First-principles data

* diamond cubic Si, substitutional C paired with substitutional Pt, charge 0, C3v symmetry, local vibrational mode: the highest of 2, 2-fold degenerate: RPBE at r2SCAN's lattice harmonic frequency calculated in the 64-atom host supercell with one k-point 673 1/cm
* single Rh atom on S-deficient freestanding monolayer 1T-ZrS2, one S atom removed from the top surface, at the top of the penetration barrier: r2SCAN+rVV10 height relative to the layer mid-plane (negative below) 0.17 Å, Bader partial charge of rhodium -0.38 e, minimum Rh–Zr separation 2.50 Å, minimum Rh–S separation 2.62 Å, energy cost of deforming the sheet 0.40 eV
* yttrium substituted for hafnium in a stack of orthorhombic Hf0.5Zr0.5O2 sandwiched between TiN(111) electrodes with 5.6 extra oxygen atoms per square nanometer, at interface 1, 2.9 Å from the electrode's outer plane, bonded to 7 O, 6.3×10¹³ per cm²: GGA-PBEsol (remark: one site in one model; not checked against measurements) formation energy at the electrode's Fermi level (against hcp Y and hcp Hf) -1.61 eV
* cubic HfN (Fm-3m), Mn diffusing by the vacancy mechanism, N-site substitutional–vacancy pair, vacancy also on the N site: r²SCAN (remark: this method missed its lab check) Q at fixed vacancy concentration 2.37 eV
* gaseous ZrI4, name: zirconium tetraiodide: ωB97M-V without VV10//ωB97X-D3(BJ) net dipole moment 0.00 D
* unimolecular dissociation pathway Ir(OAc)2⁻ → OAc⁻ + Ir(OAc) in vacuum: ωB97M-V//ωB97X-D3(BJ) (remark: not checked against measurements; a ground state's spin is unsure) energy of dissociation at 0 K 3.05 eV
* Al2O3 (amorphous, 7.2 surface OH per nm²), surface O atom (bonded to Cl of the adsorbate; accepting an H bond from O; 0.3 Å below the adsorbate-free surface's top heavy atom) beside reacted ClF3 (split into ClFO (with O from the slab, with no bond to the surface) and 2 × F (on Al)), surface coverage 0.90 nm⁻²: r2SCAN ΔSCF on r2SCAN+rVV10 geometries (remark: its lab check passed, but had no case like this; one small patch, and a learned potential made the glass; the surface is metastable, as it has a lower form; other products may be lower) O 1s initial-state shift vs. the substrate line 2.26 eV
* graphite (0001), one impact of a neutral 5 eV Ar atom, incidence angle 60° from the surface normal, impact parameters 1.42 and 1.17 Å to two top-layer C atoms, slab at 0 K, at peak force on the projectile: RPBE on r2SCAN geometries (remark: not checked against measurements; one trajectory, not a mean) potential energy relative to the slab at rest and the projectile at infinity 1.17 eV
* dissociation of rearranged Zr(SiCl3)Cl3⁺ into Zr(SiCl3)Cl2 and Cl⁺ in the gas phase: ωB97M-V//ωB97X-D3(BJ) (remark: not checked against measurements) energy of dissociation at 0 K 8.65 eV
* clean W(110), reaction HfCl4 → HfCl3* + Cl* at a full inhibitor layer of (dimethylamino)dimethyl(octyl)silane (bound by SiMe2(nOct)(NMe2) → SiC11H26N* + CH3*; 1.3 per nm²), A = 1.48 nm² per cell: optB88-vdW//r2SCAN+rVV10 (remark: not checked against measurements; from a constrained structure, not a true saddle; the top may be a constrained point on the way into the layer) transition-state energy relative to the separated reactants -0.16 eV, shift of the transition-state energy by the inhibitor, inhibited less uninhibited surface, each at its best site 2.29 eV
* SiO2/strained-Si0.75Ge0.25(110) (in-plane lattice constant of Si), Ge atom (bonded to 3 Si at 2.39 to 2.41 Å and 1 Ge at 2.41 Å; 2.9 Å into the Si0.75Ge0.25 from the interface) in a stack: r2SCAN ΔSCF on HSE06 geometries (remark: atoms' shifts narrowly missed their lab check; one small model of the interface) germanium 2p binding energy minus its average over the interior of the Si0.75Ge0.25 0.00 eV
* the gas-phase dissociative ionization e⁻ + BMe2(NH2) → BMe2⁺ + NH2 + 2 e⁻: ωB97M-V//ωB97X-D3(BJ) (remark: not checked against measurements) minimum energy thermochemically required for the reaction at 0 K 11.74 eV
* SiHCl3 adsorbed on a free monolayer of MoS2, with one top S in 16 missing, coverage 0.72 per nm², intact: HSE06-D3//r2SCAN+rVV10 (remark: not checked against measurements) adsorption energy (negative if bound) -0.66 eV
* helium–calcium neutral-atom pair in isolation, lowest-energy state found, with respect to the isolated atoms: scalar-relativistic ωB97M-V (remark: not checked against measurements) interaction energy at a separation of 0.6 Å 81.42 eV, interaction energy at a separation of 0.7 Å 53.20 eV, interaction energy at a separation of 0.8 Å 36.69 eV, interaction energy at a separation of 0.9 Å 25.89 eV, interaction energy at a separation of 1 Å 18.29 eV, interaction energy at a separation of 1.1 Å 12.81 eV
* the gas-phase addition Ta((CH3)3CN)(N(CH3)2)3 + CH3OH → Ta((CH3)3CNH)(N(CH3)2)3(CH3O): transition-state theory with Eckart tunneling on PW6B95-D3(BJ)//ωB97X-D3(BJ) (remark: not checked against measurements; may be far slower at low pressure) log₁₀ of the rate coefficient in cm³ molecule⁻¹ s⁻¹ at 100 °C in the high-pressure limit -16.1, log₁₀ of the rate coefficient in cm³ molecule⁻¹ s⁻¹ at 200 °C in the high-pressure limit -15.8, log₁₀ of the rate coefficient in cm³ molecule⁻¹ s⁻¹ at 300 °C in the high-pressure limit -15.6, log₁₀ of the rate coefficient in cm³ molecule⁻¹ s⁻¹ at 400 °C in the high-pressure limit -15.4
* Ge2H6 adsorbed on the bare (111) facet of Cu, molecular adsorption, coverage 1.14 nm⁻²: r2SCAN+rVV10 (remark: partly dissociated, with a bond stretched by over 18%; at best metastable, as a reacted form is lower in r2SCAN+rVV10) min. d(Ge–Cu), adsorbate Ge to surface Cu 2.38 Å, min. d(H–Cu), adsorbate H to surface Cu 1.68 Å, largest Ge-Ge bond length change upon adsorption 0.599 Å, largest Δr(Ge–H) upon adsorption 0.188 Å
* the gas-phase reaction Pd(EtCp)2 → Pd(EtCp) + EtCp: r2SCAN-D4//PBE0-D3(BJ) (remark: not checked against measurements; a ground state's spin is unsure) BDE at 298 K 259.5 kJ mol⁻¹
* 4H-SiC (P63mc), P incorporated on the C sublattice paired with a vacancy on the Si sublattice, on the hexagonal site of Si and the quasi-cubic site of C, magnetic moment 0 μB at charge -1 and 1 μB at charge -2, metastable configuration at charge -2: DD-r2SCAN (remark: the same atoms are lower as another defect; a lower electronic state was found; such values missed their lab check) reorganization energy in charge state -1, from the optimized geometry of charge state -2 0.50 eV, S (q = -1, from the q = -2 geometry) 14, effective phonon frequency ħΩ for charge state -1 in the -1/-2 configuration coordinate diagram 30 meV, reorganization energy in charge state -2, from the optimized geometry of charge state -1 0.57 eV, S (q = -2, from the q = -1 geometry) 15, effective phonon frequency ħΩ for charge state -2 in the -1/-2 configuration coordinate diagram 34 meV
* gas-phase dissociative ionization e⁻ + Al(iPr)3 → Al(iPr)2 + iPr⁺ + 2 e⁻: ωB97M-V//ωB97X-D3(BJ) (remark: not checked against measurements) minimum energy thermochemically required for the reaction at 0 K 10.34 eV
* reactant complex of the gas-phase oxidative addition Rh(acac)(CO) + NH3 → RhH(acac)(NH2)(CO), singlet; acac: acetylacetonate: ωB97X-D3(BJ) S − ΣS(free reactants) at 298 K, 1 bar -151.3 J/(mol K), sum of Hirshfeld charges on the atoms of the first reactant -0.23 e
* Ru interstitial in a-ZrO2, charge state q = 0, arithmetic mean over cells: r²SCAN (remark: not checked against measurements; a learned potential made the glass; an electronic state is unsure) diffusion barrier for 10 Å of travel starting at the global-minimum site 2.47 eV
* the (112)[1-10] symmetric tilt grain boundary in θ-CuAl2: PBEsol + Landauer transport (remark: the same calculation in r2SCAN missed its lab check on pure metals' clean boundaries; may include another fault beside the boundary; a lower structure may exist) area-specific resistance 0.518 fΩ m², ⟨R⟩, average electron reflection probability 34.7 %, areal Landauer conductance 0.6709 ×10¹⁵ S/m²
* the gas-phase dissociation MoCl5(AsH3) → MoCl4(AsH3) + Cl: B2GP-PLYP-D3(BJ)//ωB97X-D3(BJ) (remark: not checked against measurements) bond cleavage energy at 0 K 1.99 eV
* amorphous In-Ga-Zn-O (In:Ga:Zn = 2:1:1), Zn atom (bonded to 3 O; 2.55 Å from the defect) at interstitial H (charge -1; as a hydroxyl; nearest metals Ga at 2.4 Å, Zn at 2.5 Å, In at 2.6 Å, Zn at 2.7 Å and Ga at 3.1 Å): HSE06 on r2SCAN geometries (remark: such values missed their lab check; a learned potential made the glass; metals trap two of the electrons, and in HSE06 such forms are almost never as stable as charge +1; includes a lasting rearrangement of the glass) ⁶⁷Zn quadrupolar coupling constant C_Q 33.2 MHz
* the aqueous cleavage of the Si-N bond of Si(OH)3-NHSiF3 (a cluster model of silicon nitride) by H3PO4, 3 further explicit waters, etchant at 1 mol/L, associative path: LC-ωPBE-D3(BJ)/SMD//B3LYP-D4 (remark: this method missed its lab check; the change with temperature is unreliable; ωB97M-V's Si-N barriers are far below those from measured etch rates) log10 of the Eyring rate constant per bond (s⁻¹) at 80 °C and 1 M etchant 1.4, log10 of the Eyring rate constant per bond (s⁻¹) at 160 °C and 1 M etchant 1.4
* zinc-blende GaP (F-43m), C on P's site, charge -1, no free-carrier scattering, 1e20 defects/cm³, 300 K, relaxation-time approximation: HSE06 (partly with r2SCAN force constants) + T-matrix and Boltzmann transport (remark: the same calculation in r2SCAN missed its lab check on dopants that give free carriers; the defect's scattering is probably a little low) phonon frequency at 50% cumulative lattice thermal conductivity 1.9 THz, phonon mean-free-path threshold below which 50% of heat conduction occurs 840 nm
* Ta(CH3O)(NH3)* → Ta(CH3O)* + NH3* on the N-terminated ε-TaN(10-11) surface: harmonic transition-state theory on r2SCAN+rVV10//rev-vdW-DF2 (remark: the same calculation in rev-vdW-DF2 missed its lab check on barriers) base-10 logarithm of the forward reaction rate constant in s⁻¹ at 200 °C 5.8, base-10 logarithm of the forward reaction rate constant in s⁻¹ at 300 °C 7.1, base-10 logarithm of the forward reaction rate constant in s⁻¹ at 400 °C 8.0, log10 of the backward rate constant in site⁻¹ s⁻¹ at 300 °C and unit coverages 2.7
* amorphous Si2N2O functionalized with NH2 at 1.7/nm², OH at 3.4/nm² and NH at 3.4/nm², reaction N-H* + Ru(tmm)(CO)3 → N-Ru(CO)3(tmm·H)* (Ru(tmm)(CO)3 = tricarbonyl(trimethylenemethane)ruthenium), 1.18 nm² surface unit cell, gas-phase pressure of 10 Pa: transition-state theory on r2SCAN+rVV10 (remark: this method missed its lab check on sticking probabilities; a lower path may exist; its edge-sharing tetrahedra may be unusually reactive; one patch of a glass that a learned potential made; the product can fall back, so it assumes a further step that takes 1 s; the slab has a lower form; with estimated vibrations) base-10 logarithm of the per-site net rate in s⁻¹ at 150 °C, assuming no competing reactions -16.8, base-10 logarithm of the per-site net rate in s⁻¹ at 250 °C, assuming no competing reactions -16.3, base-10 logarithm of the per-site net rate in s⁻¹ at 350 °C, assuming no competing reactions -15.9, base-10 logarithm of the per-site net rate in s⁻¹ at 450 °C, assuming no competing reactions -15.6
* gas-phase dissociative ionization e⁻ + Ta(NtBu)Br → TaBr⁺ + NtBu + 2 e⁻: B2GP-PLYP-D3(BJ)//ωB97X-D3(BJ) (remark: not checked against measurements; a ground state's spin is unsure) minimum energy thermochemically required for the reaction at 0 K 13.66 eV
* Lu- and Nb-codoped o-HfO2 (Pca2₁), Lu at 6.25% and Nb at 6.25% of the cation sublattice, fully relaxed, single Hf28Lu2Nb2O64 SQS: r2SCAN+rVV10 mean Z* of Lu 3.91 e, mean Z* of Hf 5.23 e, mean Z* of Nb 6.17 e, mean Z* of O -2.60 e
* amorphous In-Zn oxide (In:Zn = 1:1), O atom (bonded to 1 In and 2 Zn; 3.83 Å from the defect) at an O vacancy holding two H (charge +2; as one H on metal and a hydroxyl; the missing O was bonded to 2 In and 1 Zn; nearest metals Zn at 1.9 Å, In at 2.0 Å, In at 2.3 Å, In at 3.2 Å and In at 3.4 Å): r²SCAN (remark: such values missed their lab check; a learned potential made the glass) ¹⁷O quadrupole coupling constant (C_Q) 3.38 MHz, quadrupolar asymmetry parameter ηQ 0.29
* Si(nPr)Cl3 adsorbed on Co(0001), with a full layer of H in fcc hollows, coverage 1.19 per nm², intact: vdW-DF2 (remark: not checked against measurements) adsorption energy (negative if bound) -0.55 eV